First-principles data

[DFT (r2SCAN)] Ga-Zn-O in the amorphous phase (Ga:Zn at. ratio 2:1), Ga atom (bonded to 5 O; 3.60 Å from the defect) at an O vacancy (charge 0; the missing O was bonded to 3 Ga; nearest metals Ga at 1.5 Å, Ga at 1.9 Å, Ga at 2.2 Å, Ga at 3.1 Å and Zn at 3.4 Å) (remark: not checked against measurements; a learned potential made the glass; includes a lasting rearrangement of the glass; with the core hole its sign may differ): Ga 1s binding energy shift without final-state effects, relative to the Ga average in the defect-free film = 0.03 eV, initial-state contribution to the Ga 1s binding energy shift, referenced to the same atom with no defect present = -0.16 eV
[DFT (r2SCAN)] In-Ga-O in the amorphous phase (In:Ga at. ratio 1:5), Ga atom (bonded to 5 O; 2.95 Å from the defect) at an O vacancy with two H 3.9 and 4.1 Å away (charge 0; as two H on metals; the missing O was bonded to 3 Ga; the metals nearest to the vacant site are Ga at 2.1 Å, Ga at 2.1 Å, Ga at 2.8 Å, Ga at 2.9 Å and Ga at 2.9 Å) (remark: not checked against measurements; a learned potential made the glass; includes a lasting rearrangement of the glass; with the core hole its sign may differ): Ga 1s binding energy shift without final-state effects, relative to the Ga average in the defect-free film = -0.09 eV, initial-state contribution to the Ga 1s binding energy shift, referenced to the same atom with no defect present = -0.12 eV